formula & symmetry & case & functional & remark & result \\
\hline
SnMg$_4$SiO$_8$ & F$\bar{4}$3m & - & PBE & - & volume 11 Å³/atom \\
PbSiAs2 & R3m & - & PBE+D3(BJ) & - & density 5.641 g/cm³; mean distance to the nearest neighbour 2.458 Å; lattice constant a 3.882 Å; lattice constant c 26.05 Å; mean distance from the Si site to its 4 nearest neighbours 2.429 Å \\
Al$_2$CuCo & P4/mmm & under an applied pressure of 5 GPa & PBE & - & change in volume -3.264 % \\
Si$_2$GeO$_6$ & C222 & - & r2SCAN & - & lattice constant a 5.120 Å; lattice constant b 9.025 Å; lattice constant c 5.658 Å; density 2.856 g/cm³; mean distance to the nearest neighbour 1.623 Å; shortest distance from Si to its first shell of neighbours 1.607 Å \\
LuYMg$_8$Rb$_2$Sb$_8$ & C2/m & (001)-plane biaxial strain: +2%, cell clamped out of plane & PBEsol & - & mean distance to the nearest neighbour 2.936 Å; shortest distance from Mg to its first shell of neighbours 2.818 Å; longest distance from Mg to its first shell of neighbours 3.363 Å \\
AgScO$_2$ & P6$_3$/mmc & - & HSE03 & - & calculated smallest direct gap 3.919 eV \\
Zr3VN4 & Pm-3m & - & RPBE & - & calculated band gap 0.0 eV \\
PbCsIF$_2$ & P4/mmm & - & PBE & - & volume 34 Å³/atom \\
Fe$_2$SrP$_4$O$_{14}$ & P$\bar{1}$ & - & r2SCAN & - & largest spin moment on one atom 4.230 μB \\
ReCoCa$_2$O$_6$ & I4/m & - & SevenNet-0 (machine-learned potential) & - & lowest optical phonon at the zone centre (negative if imaginary) -139.4 cm⁻¹ \\
ZrW$_3$S$_4$Te$_4$ & P3m1 & - & PBE+D3(BJ) & - & volume 21 Å³/atom \\
FePtPdNi & P2/m & +4.5% uniaxial strain along [100], other dimensions held & PBE & - & density of states within about 0.2 eV of the Fermi level 1.163 states/eV per atom; mean Fermi velocity 2.794 10⁵ m/s; spin polarisation near the Fermi level -67.51 %; largest spin moment on one atom 3.213 μB; energy relative to the unstrained cell 25.43 meV/atom; uniaxial stress, positive in tension 12.14 GPa \\
HfSiO$_4$ & C2 & under an applied pressure of 4 GPa & optB88-vdW & - & mean electron effective mass 1.16 m_e \\
WTaSe$_4$ & - & nanosheet, in the TaWS$_4$ lattice & PBEsol & - & mean distance to the nearest neighbour 2.530 Å; height between the outermost atoms 3.524 Å; mean distance from the Se site to its 3 nearest neighbours 2.542 Å \\
Ta3Nb4N7 & I4/mmm & I4/mmm order with 19% unlike pairs & PBE & - & density of states within about 0.4 eV of the Fermi level 0.459 states/eV per atom; energy relative to the I4/mmm order with 57% unlike pairs 14.03 meV/atom \\
MgBe$_3$O$_4$ & Pm & - & PBEsol & without LO-TO splitting & highest zone-center phonon frequency 898 cm-1 \\